Q: What does r2SCAN give for Sr3Mg6Sn2Si3 (space group P63/m)?
A: The net moment is 0.0 μB/atom.

Task: estimate the HSE06 result for TlScTe2 (space group R-3m).
Answer: net moment 0.0 μB/atom

Q: What does r²SCAN+rVV10 give for Ag2Te3 (space group Fdd2)?
A: The net moment is 0.0 μB/atom.

Task: estimate the r2SCAN result for TaPdPt2 (space group Pmmn).
Answer: net moment 0.0 μB/atom

Task: estimate the r2SCAN result for Sc3O2N (space group P-3m1).
Answer: net moment 0.0 μB/atom

Task: estimate the r2SCAN result for KGaO2 (space group Pbca).
Answer: net moment 0.0 μB/atom

Task: estimate the r²SCAN+rVV10 result for Li2Mg2S3 (space group R-3m).
Answer: net moment 0.0 μB/atom

Q: What does r2SCAN give for BaMo2O7 (space group Pa-3)?
A: The net moment is 0.0 μB/atom.

Q: What does r²SCAN+rVV10 give for ZnSiAs2 (space group I212121)?
A: The net moment is 0.0 μB/atom.

Q: What does r2SCAN give for Mn4Fe3Ga2 (space group P-1)?
A: The net moment is 0.0 μB/atom.

Task: estimate the r²SCAN+U result for CoAlB2O6 (space group C2/c).
Answer: net moment 0.0 μB/atom

Task: estimate the r2SCAN result for TiTaVO6 (space group P42nm) (remark: the magnetic order is undecided).
Answer: net moment 0.2 μB/atom

Task: estimate the r2SCAN result for 2H-NaTaS2.
Answer: net moment 0.0 μB/atom

Task: estimate the r2SCAN result for BaCuZn12 (space group Fm-3c).
Answer: net moment 0.0 μB/atom

Task: estimate the r2SCAN result for La2AgAuO6 (space group C2/m).
Answer: net moment 0.0 μB/atom

Task: estimate the r²SCANh result for Sr2WO5 (space group Pnma).
Answer: net moment 0.0 μB/atom

Task: estimate the r2SCAN result for Ti8NbGa2SbH3 (space group P4/mmm) (remark: the magnetic order is undecided).
Answer: net moment 0.1 μB/atom

Task: estimate the r²SCAN+rVV10 result for SnPo (space group Fm-3m).
Answer: net moment 0.0 μB/atom

Task: estimate the r2SCAN result for ordered In0.25Ga0.75N (space group Cm).
Answer: net moment 0.0 μB/atom

Task: estimate the r²SCAN+U+rVV10 result for WCl2F (space group Cmcm).
Answer: net moment 0.0 μB/atom

Task: estimate the r²SCAN+rVV10 result for LiAg3Sc4S8 (space group R-3m).
Answer: net moment 0.0 μB/atom

Task: estimate the r2SCAN result for Ta4CrC4 (space group I4/m).
Answer: net moment 0.0 μB/atom

Q: What does r2SCAN give for CuTaSe2 (space group P63mc)?
A: The net moment is 0.0 μB/atom.

Q: What does r2SCAN give for La2Th3Sn3B (space group P63/mcm) (remark: the magnetic order is undecided)?
A: The net moment is 0.0 μB/atom.